At the rev-vdW-DF2 level, a (1 1 0)-oriented surface of VRuCoGa (space group #99) (6.3 Å thick) shows a magnetic moment of 0.0 μB/atom.

According to r2SCAN meta-GGA, the Ga_i⁰ defect in In12GaSn3 (space group #123) (32-site supercell) has a largest shift of a host atom of 1.207 Å.

According to r2SCAN meta-GGA, a (0 1 0)-oriented surface of Sc4CN (space group #12) (4.9 Å thick) has a mean distance to the nearest neighbour of 2.117 Å, a distance between the film's outermost nuclei of 3.432 Å and a shortest distance between two atoms of 2.024 Å.

At the HSE06+D3(BJ) level, the Cl_S defect (site 1 of 2) in SnPt3S4Se4 (space group #164) (1-in-16 replacement) shows a calculated widest gap near the Fermi level of 0.394 eV and a calculated gap between filled and empty levels of 0.000 eV.

At the EAM (force field) level, CoPtNi2 (space group #123) shows a bulk modulus of 204 GPa.

According to DFT (PBEsol), Sr3NBi (space group P63/mmc) has a volume of 29 Å³/atom.

At the DFT (PBEsol) level, Hf substituting for Bi in Y2BiO2 (space group I4/mmm) (1 in 5) shows a substitution energy of 3.2 eV.

According to HSE06 hybrid DFT, the Mn_Cr defect in tetragonal dichromium boride (1-in-16 replacement) has a substitution energy of 0.9 eV.

According to HSE06 hybrid DFT, Ca2Rh3Zn (space group #166) has a density of states within about 0.4 eV of the Fermi level of 0.421 states/eV per atom.

At the rev-vdW-DF2 level, hafnium tritelluride (space group #11) shows a volume of 30 Å³/atom.

According to r2SCAN meta-GGA, a (311)-oriented film of dilithium oxide (≈14-Å-thick layer) has a calculated band gap of 3.1 eV.

At the MN15 level, the Se_Cl defect (1-fold site) in diaboleite (H4Pb2CuO4Cl2) (1-in-4 replacement) (remark: doubtful) shows a calculated widest gap near the Fermi level of 2.686 eV.